First-principles data

We ran PBEsol+DMFT at 600 K with a fixed double counting, paramagnetic on Cr2AsP (Pmmn) (double counting: fixed, kelvin: 600) and found that its paramagnet's gap by DMFT is 0.0 eV, its paramagnet's largest lasting local moment along one axis by DMFT is 2.43 μB and its largest instantaneous local moment along one axis by DMFT is 2.96 μB.
When Sn2Cr6YGe4 (P6/mmm) (double counting: fixed, bands: pbesol, kelvin: 600) is calculated with PBEsol+DMFT at 600 K with a fixed double counting, paramagnetic, the paramagnet's gap by DMFT is 0.0 eV, the mass enhancement by DMFT is 1.55, the electronic heat capacity coefficient γ by DMFT, per formula unit is 43.8 mJ/(mol K²), the paramagnet's largest lasting local moment along one axis by DMFT is 0.57 μB and the largest instantaneous local moment along one axis by DMFT is 2.07 μB.
We ran PBEsol+DMFT at 600 K with a fixed double counting, paramagnetic on V4Nb4Sr5K3O24 (C2) (double counting: fixed, bands: pbesol, kelvin: 600) and found that its paramagnet's gap by DMFT is 0.0 eV, its mass enhancement by DMFT is 3.60, its electronic heat capacity coefficient γ by DMFT, per formula unit is 195.4 mJ/(mol K²), its paramagnet's largest lasting local moment along one axis by DMFT is 1.10 μB and its largest instantaneous local moment along one axis by DMFT is 1.74 μB.
We ran r2SCAN+DMFT at 600 K with a fixed double counting, paramagnetic on InV2Nb (Fm-3m) (double counting: fixed, bands: r2scan, kelvin: 600) and found that its paramagnet's gap by DMFT is 0.0 eV, its mass enhancement by DMFT is 1.39, its electronic heat capacity coefficient γ by DMFT, per formula unit is 7.7 mJ/(mol K²), its paramagnet's largest lasting local moment along one axis by DMFT is 0.39 μB and its largest instantaneous local moment along one axis by DMFT is 1.96 μB.